RPBE at r²SCAN's lattice predicts that a complex of a native carbon interstitial and a native carbon interstitial (C<sub>i</sub>–C<sub>i</sub>) in 4H-SiC (4H polytype, charge 0, Cs symmetry, local vibrational mode: the 2nd highest of 7, shared by the defect's C and C) has a mode frequency (harmonic) of 1341 1/cm.
transition-state theory on HSE06-D3(BJ)//r²SCAN+rVV10 with a ωB97M-V cluster correction predicts that the etch step (*Ge)2SiCl2 + Cl(g) → (*Ge)SiCl3 + *Ge• (Cl• breaking the Si-Ge back bond, from the Si side; once the site has reacted with 1 Cl2; Ge in place of two of the site's Si neighbours) on mono-Cl-terminated Si(100)-(2×1) (one Cl bonded to each dimer atom) (surface unit cell of 1.18 nm²) (remark: r2SCAN+rVV10 missed its lab check on barriers; includes the strain of a crowded layer; semilocal DFT tends to lower or remove radicals' barriers; the path was followed in a higher electronic state; the saddle may be that of another motion) has a log10 k (k in s⁻¹) at 25 °C, starting from the adsorbed state of 11.3, a log10 k (k in s⁻¹) at 250 °C, starting from the adsorbed state of 11.7 and a log10 k (k in s⁻¹) at 600 °C, starting from the adsorbed state of 11.9.
HSE06 on r²SCAN geometries predicts that an In atom (bonded to 5 O; to 6 O without the defect; 2.63 Å from the defect) at an O vacancy (charge +2; the missing O was bonded to 3 In and 1 Zn; nearest metals In at 2.5 Å, In at 2.5 Å, In at 2.6 Å, Zn at 2.7 Å and In at 3.3 Å) in amorphous indium gallium zinc oxide with an atomic ratio of In:Ga:Zn = 10:1:1 (remark: such values missed their lab check, which had only other elements; a learned potential made the glass) has a ¹¹⁵In NMR quadrupolar coupling parameter C_Q of 279 MHz.
optB88-vdW//rev-vdW-DF2 predicts that the reaction CH2NC* → CHNC* + H* on Mo(111) (remark: not checked against measurements) has a ΔE<sub>rxn</sub> (species adsorbed separately) of -0.30 eV.
DFT-PBEsol predicts that Ca<sub>3</sub>Au in Pnma, No. 62 (r²SCAN meta-GGA geometry, axes labelled b, a, c from longest to shortest) has a Fermi velocity averaged over the Fermi surface of 3.36 ×10⁵ m/s.
rev-vdW-DF2 predicts that NH<sub>2</sub>-covered Si-terminated CoSi<sub>2</sub>(111) (1.12 nm² surface supercell) has a work function at a coverage of 0.9 per nm² of 4.62 eV, a mean Bader charge per adsorbate at 0.9 per nm² of -0.63 e, a work function at a coverage of 3.6 per nm² of 3.27 eV, a mean Bader charge per adsorbate at 3.6 per nm² of -0.65 e, a work function at a coverage of 5.4 per nm² of 3.02 eV and a mean Bader charge per adsorbate at 5.4 per nm² of -0.68 e.
RPBE on r²SCAN geometries gives the midpoint of the γ-line for 1/6[11-2] slip on (111) in a disordered fcc Ag<sub>0.917</sub>Zn<sub>0.083</sub> solid solution (unsegregated) (remark: not checked against measurements) a GSF energy of 77.0 mJ/m².
r²SCAN+rVV10 predicts that an unsupported (010) nanosheet comprising 6 cationic layers of m-Hf<sub>0.5</sub>Zr<sub>0.5</sub>O<sub>2</sub> (P21/c) (Hf/Zr alternating plane by plane, coverage of 1 added O (as peroxide) per 27 Å² on each face) (remark: not checked against measurements) has an ECN of cation layer 1 from each surface, averaged over the two sides of 6.55, an ECN of cation layer 2 from each surface, averaged over the two sides of 6.65 and an ECN of cation layer 3 from each surface, averaged over the two sides of 6.6.